At the r²SCAN level, a (101) film of PtTe (about 14 Å thick, with Se for the outermost Te) shows a computed band gap of 0.2 eV.